hexagonal lanthanum oxide, O_i, charge -1, spin 1/2, about C2h symmetry, nucleus: La with 8 O at 2.39 to 2.83 Å, 2.69 Å from the atom with the most spin, mean of 2 alike by DD-PBE0 on HSE06 geometries (remark: this charge is never the stable one; the isotropic part lacks core polarization) -> isotropic ¹³⁹La hyperfine coupling a -17.6 MHz, axial ¹³⁹La hyperfine coupling b (A∥ = a + 2b) 2.76 MHz